| compound | case | functional | remark | reaction energy (each species adsorbed separately) [eV] |
|---|---|---|---|---|
| the reaction CO* → C* + O* on Ir(111) precovered with 3.9 CO per nm² | 1.03 nm² cell | rev-vdW-DF2 | not checked against measurements | 1.18 |
| reaction Rh(CH3C(O)CHC(CH2)O)(cod)* → Rh(cod)* + CH3C(O)CHC(CH2)O* on Rh(100) | cod: 1,5-cyclooctadiene | optB88-vdW//rev-vdW-DF2 | this method puts whole depositions too far uphill; a bond is so stretched that an adsorbate may be little more than its pieces | -0.40 |
| reaction Al(iPr-amd)(C2H5)2* → Al(iPr-amd)(C2H5)* + C2H5* on Al-terminated Ni2Al3(10-11) | iPr-amd: N,N'-diisopropylacetamidinate | optB88-vdW//rev-vdW-DF2 | this method puts whole depositions too far uphill | -0.98 |
| Langmuir–Hinshelwood step Si$_2$H$_6$* + F* → SiH$_3$SiH$_2$* + HF* on the (110) surface of Mo precovered with 7.1 F per nm² | slab cell with a surface area of 1.12 nm² | optB88-vdW//rev-vdW-DF2 | not checked against measurements; the layer rearranges into a higher form than its reference, and a lower one may exist; an adsorbate has partly split; an adsorbed state may be short-lived; it may split as it lands | 1.09 |